Task: estimate the r²SCAN with HSE06 band edges result for V(Be) in BeAg₂GeS₄ in I-4 (remark: further charges may be stable).
Answer: (2+/1+) CTL above the VBM 0.09 eV and (2+/1+) CTL below the CBM 2.57 eV

Task: estimate the HSE result for the (110) surface of Mg2SnGeP4 in I-4 (ending in MgGeP2 over P, from the bulk band edges).
Answer: EA 3.6 eV